Simulation summary

intermediate in the aqueous cleavage of the Si-C bond of Si(OH)3-CF3 (a cluster model of a low-k film, as made or after a plasma) by F⁻, 3 further explicit waters, etchant at 1 mol/L, associative path; at this point: adduct by B3LYP-D4/C-PCM → Si–C distance to the leaving group 1.997 Å, Si–F bond distance (new bond) 1.728 Å, entering group–reaction centre–leaving group bond angle 180 deg
intermediate in the aqueous cleavage of the Si-C bond of Si(OSiH3)2(OH)-CH3 (a cluster model of a low-k organosilicate) by OH⁻ with N(CH3)4⁺, 3 further explicit waters, etchant at 1 mol/L, its parts already together, associative path; at this point: adduct by B3LYP-D4/C-PCM → Si–C distance to the leaving group 1.878 Å
intermediate in the aqueous cleavage of the Si-C bond of Si(OH)3-CH2Si(OH)3 (a cluster model of SiC or SiCO) by F⁻, 3 further explicit waters, etchant at 1 mol/L, associative path; at this point: adduct by B3LYP-D4/C-PCM → Si–C distance to the leaving group 1.885 Å, Si–F bond distance (new bond) 1.790 Å, entering group–reaction centre–leaving group bond angle 91 deg
first transition state in the aqueous cleavage of the Si-C bond of Si(OH)F2-CH2SiH3 (a cluster model of SiC or SiCO) by OH⁻ with N(CH3)4⁺, 3 further explicit waters, etchant at 1 mol/L, its parts already together, associative path; at this point: Si-O forms and 2 H transfers by B3LYP-D4/C-PCM → Si–C distance to the leaving group 1.855 Å, unsigned wavenumber of the imaginary mode 348 cm^-1, interatomic distance r(Si-O) for the developing bond 2.246 Å, angle of the bond being formed to the leaving-group bond 86 deg
the reactant complex of the gas-phase ligand exchange B(CH3)3 + Si(CH3)3(N(CH3)2) → B(CH3)2(N(CH3)2) + Si(CH3)4, singlet by ωB97X-D3(BJ) → d(Si–C) for the bond formed by the reaction 3.25 Å, Si–C Mayer BO (bond made in the reaction) 0.03
second transition state in the aqueous cleavage of the Si-C bond of Si(OH)F2-CH2SiH3 (a cluster model of SiC or SiCO) by NH2O⁻, 3 further explicit waters, etchant at 1 mol/L, associative path; at this point: Si-C breaks and H transfer by B3LYP-D4/C-PCM → Si–C distance to the leaving group 2.501 Å, unsigned wavenumber of the imaginary mode 652 cm^-1